Calculated properties

Formula; Space group; Functional; Remark; Formation energy [eV/atom]
CaZnAsBr; R3m, no. 160; MACE-MPA-0 (machine-learned potential); doubtful: it relaxed to a cell whose proportions differ from the given one's by over 8%; -0.6
AuCuSi4Sn4; C2, no. 5; GGA-PBE; -; 0.2